## cubic OsRuSi2 [Fm-3m, #225], wavelength: 633, thickness: 10
PBEsol results
least plasma energy over polarisations: 6.10 eV
ratio of the second-greatest to the greatest of the three principal plasma energies: 1
reflectance at 633 nm: 38 %
plasmonic quality −ε1/ε2 at 633 nm: 0.00
lightness L*: 69
redness a*: 1

## CsCl-type InPd, wavelength: 800, thickness: 10
PBEsol results
least plasma energy over polarisations: 7.79 eV
reflectance at 800 nm: 85 %
plasmonic quality −ε1/ε2 at 800 nm: 2.88
lightness L*: 73
redness a*: -2
yellowness b*: 2